ScMgSn3 (space group Pbcm) by DFT-r2SCAN → ρ × λ (worst axis) 24.9 ×10⁻¹⁶ Ω m²
Sr2Rh3PtSb4 (space group P-4m2) by DFT-r2SCAN → Rh–Sb nearest-neighbor distance 2.62 Å, Pt–Sb nearest-neighbor distance 2.68 Å, Sr–Rh nearest-neighbor distance 3.47 Å
V4Mn5Ru (space group P4/mmm) by DFT-r2SCAN → single-crystal elastic constant C11 191 GPa, single-crystal elastic constant C12 61.4 GPa, single-crystal elastic constant C13 69.3 GPa, single-crystal elastic constant C33 211 GPa, single-crystal elastic constant C44 82.4 GPa, single-crystal elastic constant C66 88.3 GPa
TlBaSBr (space group R3m) by r²SCAN+rVV10 → formation energy -1.67 eV/atom
YScIn2 (space group Pmmm) by DFT-r2SCAN → cell volume per atom 24.3 Å³ per atom
yttrium rhodium selenide (Y6RhSe5) (space group C2/m) by DFT-r2SCAN → magnetic moment 0.05 Bohr magnetons per atom
manganese cobalt platinum nitride (Mn2CoPtN) (space group P4/mmm) by DFT-r2SCAN → intraband plasma frequency 2.30 eV, rms electron group velocity at EF 2.51 ×10⁵ m/s, ρ0 × λ 25.7 ×10⁻¹⁶ Ω m², lowest free-carrier plasma energy 2.20 eV, Drude plasma energy (maximum over directions) 2.50 eV, resistivity × MFP along the best axis 21.1 ×10⁻¹⁶ Ω m²
intermetallic Ba12Sr3Mg (space group P4/mmm) by DFT-r2SCAN → electronic density of states at the Fermi level N(EF) 1.04 per eV per atom
barium cobalt oxide (Ba3Co2O8) (space group R-3m) by r²SCAN+U → ∂Eg/∂p -5.4 meV/GPa, calculated band-gap deformation potential dE_g/d ln V 0.42 eV, calculated derivative of the smallest direct gap with respect to ln V 0.44 eV, bulk modulus −V(∂P/∂V) 77.7 GPa
intermetallic YPt4 (space group Imma) by DFT-r2SCAN → minimum Pt–Pt interatomic distance 2.64 Å, Y–Pt nearest-neighbor distance 2.88 Å
intermetallic Mo3Mn (space group Pm-3n) by DFT-r2SCAN → Mo 4d orbital occupancy per atom 5.3, mean energy of the filled molybdenum 4d states measured from the Fermi level -2.54 eV, Mn 3d orbital occupancy per atom 5.6, mean energy of the filled manganese 3d states measured from the Fermi level -2.48 eV
CuSeO3 (space group C2/m) by r²SCAN+rVV10 → energy above the convex hull 36 meV/atom, cohesive energy per atom 3.87 eV/atom, mass density 4.73 g cm⁻³